DFT results

Within ωB97M-V/SMD//B3LYP-D4 with no outer waters, [Ga(C₄H₅NO₂)(OH)(H₂O)₄]²⁺ dissolved in water (octahedral, singlet, ligand bound by 1 carbonyl O, protonated at amide N; ligand, in any protonation state: succinimidate) is found to have a Wiberg bond order from Ga to the ligand's carbonyl O of 0.39, a Wiberg index for the gallium–hydroxide bond of 0.64, a lowest Ga–OH2 Wiberg bond index of 0.36 and a max. WBI(Ga–OH2) of 0.37.